According to HSE06, ZnAl2O4 (space group I41/amd) (on the lattice of ZnV2O4) has a calculated band-gap energy of 5.3 eV.

At the HSE06+BSE level, BaAlBO3F2 (space group P63/m) (at 8 GPa) shows a ground-state direct-exciton binding energy of 1.810 eV, an optical gap (lowest bright exciton) of 7.928 eV and a RI at 589 nm (incl. excitons) of 1.741.

At the PBEsol level, BiNa2O4Y (space group No. 10) shows a static dielectric constant ε_0 of 35.

At the MACE-MPA-0 (machine-learned potential) level, RbBe4P3 (space group R-3m) (remark: without LO-TO splitting) shows an ω_max(Γ) of 629 1/cm.